First-principles data

compound & space group & case & functional & remark & result \\
\hline
quadruple perovskite Fe₄Cu₃GdO₁₂ & - & temperature: 300 K & r2SCAN+U & - & phonon frequency below which 50% of the heat is carried 60 cm-1; phonon frequency below which 90% of the heat is carried 242 cm-1 \\
rhombohedral SnZnAsP & R3m & - & r²SCAN & - & rms displacement of Zn along c at 298 K 0.117 Å; rms thermal displacement of Zn atoms normal to the c axis at 298 K 0.107 Å; rms displacement of Sn along c at 298 K 0.102 Å; rms thermal displacement of Sn atoms normal to the c axis at 298 K 0.097 Å; rms displacement of As along c at 298 K 0.092 Å; rms thermal displacement of As atoms normal to the c axis at 298 K 0.099 Å \\
tetragonal RhCoFeV & I-4m2 & - & r²SCAN & - & universal anisotropy factor A_U 1.9 \\
tetragonal Ti₃ZrPb₄O₁₂ & I4mm & aluminum-on-titanium substitution, Wyckoff site 4b, x = 0, y = 0.5, z = 0.27, growth conditions minimizing the defect formation energy & r2SCAN with HSE06 band edges & further charges may be stable & defect formation energy ΔH_D,q (q = 0, E_F = E_V) 1.60 eV \\
triclinic Ba₃P₄O₁₃ & P-1 & hole transport & HSE06 + SOC & The holes are so heavy that they may hop rather than move in bands, which the calculation assumes & maximum S²σ/τ at 300 K 3.0 ×10¹⁰ W/(m K² s); maximum S²σ/τ at 600 K 3.0 ×10¹⁰ W/(m K² s); maximum S²σ/τ at 900 K 3.4 ×10¹⁰ W/(m K² s) \\
orthorhombic Sn₄SrTe₅ & Immm & hole transport & HSE06 + SOC & - & maximum S²σ/τ at 300 K 16 ×10¹⁰ W/(m K² s) \\
cubic InMn₄Hf & F-43m & - & r2SCAN + SOC & - & Mn orbital moment for magnetization along the c axis 0.005 μ_B; orbital moment per Mn atom (M ∥ a) 0.008 μ_B \\
monoclinic CdP₂O₆ & C2/c & temperature: 300 K & r²SCAN & - & phonon thermal conductivity (κ_ph) 1.1 W m-1 K-1; isotopically pure lattice thermal conductivity 1.1 W m-1 K-1; C_v-weighted anharmonic phonon linewidth as % of frequency 4.8 \\